Q: What does r²SCAN+SOC give for Cd5AuAg2 (space group Immm)?
A: The mean density of states in a window of roughly ±0.4 eV centred on EF is 0.245 states/eV per atom.

Q: What does r²SCAN+SOC give for HfIr (space group Cmmm)?
A: The mean density of states in a window of roughly ±0.4 eV centred on EF is 0.520 states/eV per atom.

Task: estimate the PBEsol result for Cd3Hg3S2Se4 (space group P-3m1).
Answer: mean density of states in a window of roughly ±0.4 eV centred on EF 0.349 states/eV per atom

Task: estimate the HSE06 result for MoNbW4 (space group P-1).
Answer: mean density of states in a window of roughly ±0.4 eV centred on EF 0.315 states/eV per atom

Q: What does PBEsol give for Ti3Cr2Si2C7 (space group R3m)?
A: The mean density of states in a window of roughly ±0.4 eV centred on EF is 0.299 states/eV per atom, the spin polarization around the Fermi energy is 34.93 % and the maximum spin magnetic moment on a single atom is 1.481 Bohr magnetons.

Task: estimate the HSEsol result for InPt2 (space group P-1).
Answer: mean density of states in a window of roughly ±0.4 eV centred on EF 0.278 states/eV per atom

Q: What does r²SCAN+D4 give for In3N2P (space group P3m1)?
A: The mean density of states in a window of roughly ±0.4 eV centred on EF is 0.063 states/eV per atom.

Task: estimate the LDA result for GeIn4Pb3Te4 (space group Cm).
Answer: mean density of states in a window of roughly ±0.4 eV centred on EF 0.152 states/eV per atom